Calculated properties

crystal	symmetry	case	functional	remark	theoretical VBM–CBM gap [eV]
scandium chloride ScCl3	Pmmn	lattice fixed to that of YCl3	DSH	-	6.23
yttrium scandium aluminum oxide Y2ScAlO6	R-3	uniaxially strained by +1.6% along [0001], zero transverse strain	PBE0	-	7.06
RhTeBr	P3m1	-	vdW-DF	-	0.90
HfSi3O8	C2/m	-	r²SCAN	-	4.12
Sc2Sb2Se3Te3	Pm	under 2 GPa pressure	HSE06+D3	-	0.57
Ga3In2P4Sb	Cm	lattice fixed to that of In2Al3P4Sb	HSE	-	1.40
Mg5MnPt6	Immm	-	HSE12	not the ground state	0.00
NaCl-type TbTe	-	under biaxial strain of +1% in the (110) plane	HSE	-	0.00